With r2SCAN with a full core hole, we obtain for an O atom (neighbours Zn at 1.87 Å (which has 4 O), Ga at 1.90 Å (5 O), In at 2.12 Å (6 O)) in amorphous InGaZnO4 quenched at 3 K/ps (quenched, defect-free, sample ID 3, 1 eV broadening applied, energy calibrant: measured ZnO peak) (remark: such values missed their lab check; a learned potential made the glass) an onset of the O K-edge absorption (where the cross-section reaches 0.25 Mb) of 531.80 eV, a centroid of the O K-edge absorption (over 528 to 548 eV) of 538.77 eV, a peak energy of the O K-edge absorption (1st of 3 peaks) of 533.7 eV, a peak energy of the O K-edge absorption (2nd of 3 peaks) of 537.3 eV and a peak energy of the O K-edge absorption (3rd of 3 peaks) of 546.8 eV.